## KHCl2 (space group R-3m)
AM05 results
volume: 31.9 Å³ per atom

## monoclinic MgAg2SiS2Se2 (space group C2)
DFT (PBEsol) results
elastic Debye temperature: 225.1 K